First-principles data

We ran r2SCAN on MgAu5Ga (P4/mmm) and found that its nearest neighbours (Au–Ga) is 2.61 Å, its nearest neighbours (Au–Au) is 2.89 Å and its nearest neighbours (Mg–Au) is 2.89 Å. We ran r2SCAN on HfNi2Si3 (I4/mmm) and found that its formation energy is -0.66 eV/atom. We ran r2SCAN+rVV10 shifted to the HSE06 gap on RbLi2ScBr6 (R-3) and found that its refractive index at long wavelengths is 1.74, its electronic permittivity is 3.02, its refractive index at 589 nm is 1.78, its birefringence at long wavelengths is 0.015, its birefringence at 589 nm is 0.019 and its Abbe number is 27. When Sr2Mg3GaSn4 (P-4m2) is calculated with r2SCAN, the formation energy is -0.42 eV/atom. When Pd4GaSn (Pnma) is calculated with r2SCAN, the electrons per atom (filled shells, Pd 4d) is 9.4, the band centre from the Fermi level (filled shells, Pd 4d) is -2.91 eV, the electrons per atom (filled shells, Ga 4s) is 1.2, the band centre from the Fermi level (filled shells, Ga 4s) is -7.03 eV, the electrons per atom (filled shells, Ga 4p) is 2.1 and the band centre from the Fermi level (filled shells, Ga 4p) is -3.66 eV. We ran r2SCAN on HfCo3P2 (C2/m) and found that its resistivity times mean free path along worst axis is 69.8 ×10⁻¹⁶ Ω m² and its spin polarisation of current is -11 %. When NdAuPb (P6_3/mmc) is calculated with r2SCAN, the plasma frequency is 2.62 eV, the rms Fermi velocity is 4.29 ×10⁵ m/s, the resistivity times mean free path is 35.8 ×10⁻¹⁶ Ω m², the lowest plasma frequency is 1.74 eV, the highest plasma frequency is 2.96 eV and the resistivity times mean free path along best axis is 30.3 ×10⁻¹⁶ Ω m². We ran r2SCAN on Na3Tl5 (I4/mmm) and found that its reflectance (450 nm) is 76 %, its reflectance (550 nm) is 87 %, its reflectance (633 nm) is 87 % and its reflectance (650 nm) is 87 %.